Within DFT (PBEsol), a (100) slab of CuScOS (space group P4/nmm) (d_slab = 3.6 Å) is found to have a surface formation energy of 0.7 J/m². Within r2SCAN meta-GGA, SnHg2GeAsP3 (space group P1) is found to have a mean interatomic distance between phosphorus and its 4 nearest neighbouring atoms of 2.501 Å. Within HSE06 hybrid DFT, a (001) slab of AgMgF4 (space group P21/c) (d_slab = 5.4 Å) is found to have an electronic density of states near the Fermi level (within about 0.2 eV) of 0.633 states/eV per atom. MnTi4Te4 (space group I4/m) was studied in r2SCAN meta-GGA, where its total magnetic moment per atom equals 0.2 μ_B/atom. The (110) surface of Sc4WRu5 (space group P4/mmm) (6.6 Å film) was studied in HISS, where its vacuum work function equals 4.3 eV. A (11-20) slab of LuLiTe2 (space group R-3m) (d_slab = 14.7 Å) was studied in HISS+SOC, where its calculated bandgap equals 1.8 eV. A (11-20) slab of AlCu3Ni (space group R3m) (d_slab = 7.8 Å) was studied in DFT (PBEsol), where its mean nearest-neighbour (NN) spacing equals 2.429 Å, its film thickness t from the outermost nuclear positions equals 7.193 Å and its shortest interatomic distance equals 2.305 Å. Within r2SCAN meta-GGA, Li4BaBi2 (space group R-3m) is found to have a unit-cell edge length a of 4.872 Å, a unit-cell edge length c of 26.80 Å, a crystal density of 5.273 g cm⁻³, a mean nearest-neighbour (NN) spacing of 2.969 Å and a shortest interatomic distance of 2.832 Å.